{"compound": "loss of one H atom from adsorbed AlHF2 to the surface, forming AlF2* and H*, on Al-terminated Ni2Al3(10-11)", "method": "optB88-vdW//rev-vdW-DF2", "remark": "the same calculation in rev-vdW-DF2 missed its lab check", "activation barrier from the adsorbed reactant [eV]": 0.51, "energy of the transition state relative to the gas-phase reactant [eV]": -1.92}
{"compound": "the reaction OCCHCO* → CHCO* + CO* on Rh(100)", "method": "r2SCAN+rVV10//rev-vdW-DF2", "remark": "the same calculation in rev-vdW-DF2 missed its lab check", "activation barrier from the adsorbed reactant [eV]": 0.31}
{"compound": "the reaction NH2NH* → NH2N* + H* on Ir(100)", "method": "r2SCAN+rVV10//rev-vdW-DF2", "remark": "the same calculation in rev-vdW-DF2 missed its lab check", "activation barrier from the adsorbed reactant [eV]": 1.22}
{"compound": "reaction MoO2(acac)2* → MoO2(CH3C(O)CC(CH3)O)(acac)* + H* on Mo(110) precovered with 9.1 CO per nm²", "system": "1.75 nm² cell, acac: acetylacetonate", "method": "optB88-vdW//rev-vdW-DF2", "remark": "the same calculation in rev-vdW-DF2 missed its lab check on clean surfaces' barriers", "activation barrier from the adsorbed reactant [eV]": 1.03, "energy of the transition state relative to the gas-phase reactant [eV]": -2.91, "energy of the transition state less that on the clean surface, both relative to the gas [eV]": 2.36}
{"compound": "the reaction Si3H8* → SiH3SiHSiH3* + H* on Si-terminated CoSi2(111) precovered with 9.0 Cl per nm²", "system": "1.12 nm² cell", "method": "RPBE//rev-vdW-DF2", "remark": "the surface itself rearranges; the layer rearranges into a higher form than its reference, and a lower one may exist; may include a further rebuilding of the surface; the reactant is unbound in this method, so this means little", "activation barrier from the adsorbed reactant [eV]": 3.48}
{"compound": "C2H5(a) → CH3CH(a) + H(a) on HfN(100)-Hf/N", "method": "optB88-vdW//rev-vdW-DF2", "remark": "the same calculation in rev-vdW-DF2 missed its lab check", "activation barrier from the adsorbed reactant [eV]": 1.41}
{"compound": "the reaction Al(Me-amd)Cl2* → AlCl2* + Me-amd* on Al-terminated NiAl(100)", "system": "Me-amd: N,N'-dimethylacetamidinate", "method": "optB88-vdW//rev-vdW-DF2", "remark": "the same calculation in rev-vdW-DF2 missed its lab check", "activation barrier from the adsorbed reactant [eV]": 0.75, "energy of the transition state relative to the gas-phase reactant [eV]": -2.87}
{"compound": "the reaction Al(acac)* → Al* + acac* on Al/Cu-terminated η2-CuAl(001) (axes b < c < a)", "system": "acac: acetylacetonate", "method": "RPBE//rev-vdW-DF2", "remark": "DFT didn't follow the whole path", "activation barrier from the adsorbed reactant [eV]": 0.54}
{"compound": "CH3OH* → CH3* + OH* step on chd-precovered Ru(10-15) (1.2 chd nm⁻²)", "system": "1.69 nm² cell, chd: 1,3-cyclohexadiene", "method": "r2SCAN+rVV10//rev-vdW-DF2", "remark": "the same calculation in rev-vdW-DF2 missed its lab check on clean surfaces' barriers", "activation barrier from the adsorbed reactant [eV]": 1.54, "reverse activation barrier from the separately adsorbed products [eV]": 2.92, "energy of the transition state relative to the gas-phase reactant [eV]": 0.60}
{"compound": "reaction Ni(CH2CHCH2)(Cp)* → Ni(cyclo[CCHCHCHCH])(CH2CHCH2)* + H* on Ni/Si-terminated NiSi(111) precovered with 1.9 (Cp) per nm²", "system": "1.54 nm² cell", "method": "r2SCAN+rVV10//rev-vdW-DF2", "remark": "the same calculation in rev-vdW-DF2 missed its lab check on clean surfaces' barriers", "activation barrier from the adsorbed reactant [eV]": 1.31, "energy of the transition state relative to the gas-phase reactant [eV]": -0.87}
{"compound": "the reaction HCO* → CH* + O* on Si-terminated Mo3Si(110) precovered with 11.1 C per nm²", "system": "1.35 nm² cell", "method": "RPBE//rev-vdW-DF2", "remark": "the surface itself rearranges; the layer rearranges into a lower form than its reference; the layer has a lower arrangement that the search missed; counts from the reactant's rearranged layer; may include a further rebuilding of the surface", "activation barrier from the adsorbed reactant [eV]": 0.95}
{"compound": "Si2Cl6* → SiCl2SiCl3* + Cl* on the Si-terminated TaSi2(10-12) surface with 6.5 CH3/nm² preadsorbed", "system": "1.53 nm² cell", "method": "optB88-vdW//rev-vdW-DF2", "remark": "the same calculation in rev-vdW-DF2 missed its lab check on clean surfaces' barriers; the surface itself rearranges; the barrier may be too low, as DFT didn't follow the whole path", "activation barrier from the adsorbed reactant [eV]": 0.62, "energy of the transition state relative to the gas-phase reactant [eV]": -0.07}
{"compound": "the reaction N(CH3)2* → CH3NCH2* + H* on Al-terminated D023-ZrAl3(110)", "method": "r2SCAN+rVV10//rev-vdW-DF2", "remark": "the same calculation in rev-vdW-DF2 missed its lab check", "activation barrier from the adsorbed reactant [eV]": 1.67}
{"compound": "the reaction AlH(CH3)I* → AlHI* + CH3* on Al/Cu-terminated θ-CuAl2(101)", "method": "r2SCAN+rVV10//rev-vdW-DF2", "remark": "the same calculation in rev-vdW-DF2 missed its lab check", "activation barrier from the adsorbed reactant [eV]": 0.61, "energy of the transition state relative to the gas-phase reactant [eV]": -1.33}
{"compound": "surface reaction CH3CH* → CH3* + CH* on C54 TiSi2(131) (Si/Ti termination, a < b < c setting)", "method": "r2SCAN+rVV10//rev-vdW-DF2", "remark": "the same calculation in rev-vdW-DF2 missed its lab check", "activation barrier from the adsorbed reactant [eV]": 1.39}